compound  system  functional  remark  result
La on Ta's site in amorphous Ta40W35Si25  mean over sites  DFT (r2SCAN)  a learned potential made the glass  net Bader charge of La 0.77 e; Bader atomic volume of La 18.2 Å³; La magnetic moment 0 μ_B; d$_{NN}$ of La 2.68 Å
an extra La atom in hydrogenated amorphous silicon carbonitride (SiCN:H) with 21% H  charge 0, mean over cells' lowest sites  DFT (r2SCAN)  the glass is a bond-switching model; the guest binds to a flaw of the glass in some cells  net Bader charge of La 1.81 e; net spin moment 1 μ_B